With HSE06 ΔSCF, we obtain for an O atom (bonded to 2 Si at 1.58 to 1.62 Å with an angle of 137°; 0.8 Å into the amorphous SiO2 from the interface) in a stack of amorphous Al2O3 film on amorphous SiO2 (remark: atoms' shifts narrowly missed their lab check; one small model of the interface; includes this model's interface dipole) an O 1s core-electron binding energy shift (ΔCEBE), with the a-Al2O3 interior average set to zero of 1.67 eV.
With r²SCAN ΔSCF on HSE06 geometries, we obtain for an O atom (bonded to 3 Al at 1.75 to 1.98 Å; 4.5 Å from the defect's centre; 1.9 Å into the amorphous Al2O3 from the interface) at an O vacancy (charge 0; 0.6 Å into the amorphous ZrO2 from the interface) in a stack of amorphous ZrO2 on amorphous Al2O3 (remark: atoms' shifts narrowly missed their lab check; one small model of the interface; includes this model's interface dipole) a core-level shift (CLS) of O 1s from its mean binding energy inside the pristine (defect-free) amorphous ZrO2 of 1.01 eV.
With LAK ΔSCF on r²SCAN geometries, we obtain for an O atom (neighbours In at 2.07 Å (which has 5 O), In at 2.12 Å (6 O), In at 2.23 Å (5 O), In at 2.28 Å (5 O); 2.43 Å from the defect) at an O vacancy (charge +2; the missing O was bonded to 3 In; nearest metals In at 2.1 Å, In at 2.4 Å, In at 2.5 Å, Ga at 3.1 Å and Zn at 3.5 Å) in amorphous indium gallium zinc oxide with an atomic ratio of In:Ga:Zn = 5:1:3 (remark: not checked against measurements; a learned potential made the glass; without the cell's charged background, about 0.2 eV higher per unit of positive charge) an O 1s core-level shift (CLS) from the mean O binding energy in the pristine film of 0.28 eV.
With LAK ΔSCF on r²SCAN geometries, we obtain for an O atom (neighbours In at 2.09 Å (which has 5 O), In at 2.13 Å (6 O), In at 2.13 Å (5 O), In at 2.58 Å (6 O); 2.78 Å from the defect) at an O vacancy holding two H (charge 0; as two H on metals; the missing O was bonded to 4 In; nearest metals In at 2.0 Å, In at 2.2 Å, In at 2.3 Å, In at 2.6 Å and In at 3.7 Å) in In2O3 in the amorphous state (remark: not checked against measurements; a learned potential made the glass) an O 1s core-level shift (CLS) from the mean O binding energy in the pristine film of 0.00 eV.
With r²SCAN ΔSCF on HSE06 geometries, we obtain for an O atom (bonded to 4 In at 2.19 to 2.26 Å; 5.6 Å into the amorphous In2O3 from the interface) in a stack of amorphous HfO2 film on amorphous In2O3 (remark: atoms' shifts narrowly missed their lab check; one small model of the interface) an O 1s core-electron binding energy shift (ΔCEBE), with the a-In2O3 interior average set to zero of -0.41 eV.
With HSE06 ΔSCF, we obtain for an O atom (bonded to 1 H at 0.97 Å, 1 Ga at 1.84 Å and 1 In at 2.19 Å; bonded to the added H; 2.3 Å into the amorphous InGa3Zn2O8 from the interface) at C on O's site with added H (charge +4; spin moment 1 μB; 1.0 Å into the amorphous InGa3Zn2O8 from the interface) in a stack of amorphous HfO2 on amorphous InGa3Zn2O8 (remark: atoms' shifts narrowly missed their lab check; one small model of the interface; the mean of any spin-split line; includes a wider rearrangement of the stack; atoms move off their sites; a lower structure may be missing) an O 1s core-level shift (CLS) referenced to the same atom in the defect-free cell of 2.30 eV.
With PBEsol ΔSCF on r²SCAN geometries, we obtain for an O atom (bonded to 2 Hf at 2.18 to 2.22 Å and 2 Mo at 2.19 to 2.25 Å; 1.7 Å into the monoclinic HfO2(010) from the electrode's outer plane) in a stack of monoclinic HfO2(010) between Mo(110) electrodes with 5.6 more O per nm² (remark: atoms' shifts narrowly missed their lab check; one small model of the interface; the shift's zero is unsure by a few tenths of an eV) an O 1s CLS vs. mean BE in m-HfO2(010) at 3–5.5 Å from the metal of -0.35 eV, an initial-state component of the O 1s binding-energy shift, referenced to the average peak position in m-HfO2(010) between 3 and 5.5 Å from the metal of 0.36 eV and an O 1s final-state shift in BE vs. the average 3–5.5 Å from the metal in m-HfO2(010) of -0.71 eV.
Calculations on an O atom (bonded to H and C) of intact adsorbed EtCOOH on bare Ir(111) (coverage 0.98 per nm²) with PBEsol ΔSCF on r²SCAN+rVV10 geometries (remark: not checked against measurements) yield a core-level O 1s binding-energy shift (relative to O bonded to H and C in gaseous EtCOOH, after adding the adsorbate-free surface's work function) of -1.36 eV.
Calculations on the O-O pair (O_{i}–O_{i}) in β-Si3N4 (charge 0, on the N site with 3 Si at 1.73 to 1.74 Å, atom: O with 2 Si at 1.58 to 1.83 Å, part of the defect) with HSE06 ΔSCF on r²SCAN geometries (remark: such values missed their lab check) yield an O 1s BE shift referenced to the oxygen-on-nitrogen defect with charge +1 of -3.32 eV.
With HSE06 ΔSCF on r²SCAN geometries, we obtain for an O atom (of a hydroxyl; neighbours Zn at 2.05 Å (which has 4 O), In at 2.10 Å (5 O), Zn at 2.10 Å (4 O); H at 1.042 Å; 1.04 Å from the defect) at interstitial H (charge +1; as a hydroxyl; nearest metals Zn at 2.5 Å, In at 2.6 Å, Ga at 2.6 Å, Zn at 2.6 Å and Zn at 2.8 Å) in amorphous InGaZnO4 of low density (4.75 g/cm³) (remark: a learned potential made the glass; includes a lasting rearrangement of the glass; without the cell's charged background, about 0.2 eV higher per unit of positive charge) an O 1s core-level shift (CLS) from the mean O binding energy in the pristine film of 0.92 eV.
With HSE06 ΔSCF, we obtain for an O atom (bonded to 3 Al at 1.79 to 1.80 Å; 5.2 Å into the amorphous Al2O3 from the interface) in a stack of a-Al2O3/ZnO(11-20) heterostructure (remark: atoms' shifts narrowly missed their lab check; one small model of the interface; includes this model's interface dipole) an O 1s chemical shift from the average binding energy in the bulk-like region of the ZnO of 1.04 eV.
With HSE06 ΔSCF, we obtain for an O atom (bonded to 4 Hf at 2.05 to 2.63 Å; 1.7 Å into the amorphous HfO2 from the interface) in a stack of amorphous HfO2 film on amorphous InGaZn4O7 (remark: atoms' shifts narrowly missed their lab check; one small model of the interface; includes this model's interface dipole) an O 1s core-electron binding energy shift (ΔCEBE), with the a-InGaZn4O7 interior average set to zero of -0.14 eV.